[r2SCAN+D3(BJ)] WS3 [P4/ncc]: formation enthalpy = -0.48 eV per atom
[r2SCAN+SOC] Ca3HfZr2Bi6 [C2/m] (remark: doubtful: it includes the strain energy of another functional's geometry): formation enthalpy = -0.68 eV per atom